We ran PBE0-D3(BJ)/SMD//B3LYP-D4 with 12 explicit outer waters on the aqueous half-reaction [MoO3F2(H2O)]²⁻ + H⁺ + e⁻ ⇌ [MoOF2(OH)3]²⁻ (remark: the method's mean absolute error on like measurements is 0.19 V) and found that its standard electrode potential relative to the standard hydrogen electrode (SHE) is 0.01 V. When the electrochemical reduction of [Pt(OH)3(H2O)3]⁺(aq) by 2 e⁻ to give [Pt(OH)3(H2O)]⁻(aq) with loss of 2 H2O is calculated with PBE0-D3(BJ)/SMD//B3LYP-D4 with no outer waters and a literature proton hydration energy (remark: the same calculation in ωB97M-V/SMD missed its lab check; the method's mean absolute error on like measurements is 0.38 V), the standard electrode potential relative to the standard hydrogen electrode (SHE) is 0.63 V. We ran ωB97M-V/C-PCM//B3LYP-D4 with no outer waters and a literature proton hydration energy on the aqueous half-reaction [Mn(NH3)6]³⁺ + e⁻ ⇌ [Mn(NH3)6]²⁺ (remark: the same calculation in ωB97M-V/SMD missed its lab check) and found that its standard electrode potential relative to the standard hydrogen electrode (SHE) is 1.46 V. We ran PBE0-D3(BJ)/SMD//B3LYP-D4 with 12 explicit outer waters on the aqueous half-reaction [MoO(OH)3(H2O)] + H2O + H⁺ + e⁻ ⇌ [Mo(OH)4(H2O)2] (remark: the method's mean absolute error on like measurements is 0.19 V) and found that its standard electrode potential relative to the standard hydrogen electrode (SHE) is -0.37 V.